Simulation summary

Formula & Symmetry & Case & Functional & Remark & Highest optical phonon frequency at Γ [cm-1] \\
\hline
Au$_2$S$_2$Se$_2$SiZn & No. 5 & on the lattice of Ag2ZnSiSe2S2 & r2SCAN & without LO-TO splitting & 511 \\
BaO$_6$Sr$_2$Zn$_3$ & No. 5 & at 1.5 GPa & PBEsol & without LO-TO splitting & 635 \\
Al$_3$Ga$_4$P$_3$Sb$_4$ & No. 160 & +2.25% shear strain between [0001] and [1-100] & r2SCAN & without LO-TO splitting & 434 \\
Heusler Fe$_2$MnSi & - & +1.6% biaxial strain in the (110) plane & r2SCAN & doubtful; without LO-TO splitting & 345 \\